* pristine tantalum (110) substrate, surface Ta atom (bonded to 10 Ta, and to F of the adsorbate; level with the adsorbate-free surface's top heavy atom; one of 5 alike) beside reacted SiF4 (split into F3Si (on Ta) and F (on Ta)), adsorbed at an areal density of 0.81/nm²: r²SCAN ΔSCF on r²SCAN+rVV10 geometries (remark: its lab check passed, but had no case like this; other products may be lower) core-level Ta 4f7/2 binding energy (from the Fermi level, calibrated to one measured line) 22.22 eV, core-level Ta 4f7/2 binding-energy shift (relative to the substrate's own line) 0.65 eV, initial-state part of the Ta 4f7/2 shift (relative to the substrate's own line) 0.79 eV, final-state (screening) part of the Ta 4f7/2 shift (relative to the substrate's own line) -0.14 eV